[HSE06] monoclinic hafnium oxide (P21/c), Ni at an interstitial site (Ni(i)), charge -1, spin 1/2, about C1 symmetry, nucleus: O with 1 Ni at 1.94 Å and 3 Hf at 2.07 to 2.15 Å, 1.94 Å from the atom with the most spin (remark: this charge is never the stable one): smallest-magnitude principal value of the ¹⁷O hyperfine tensor = -19.5 MHz, ¹⁷O HFC principal value A_ii (second largest in magnitude) = -20.0 MHz, principal component of A(¹⁷O) with the largest absolute value = -52.2 MHz, core correction A_1c to the ¹⁷O Fermi-contact hyperfine coupling = 8.12 MHz
[HSE06] low quartz (silica), pair made of an As atom occupying a Si lattice site and an As atom occupying a Si lattice site (As(Si)–As(Si)), charge +1, spin 1/2, about C1 symmetry, nucleus: O with 2 As at 1.68 to 2.00 Å, 2.0 Å from the atom with the most spin (remark: this charge is never the stable one): smallest-magnitude principal value of the ¹⁷O hyperfine tensor = -104 MHz, ¹⁷O HFC principal value A_ii (second largest in magnitude) = -105 MHz, principal component of A(¹⁷O) with the largest absolute value = -232 MHz, core correction A_1c to the ¹⁷O Fermi-contact hyperfine coupling = 35.0 MHz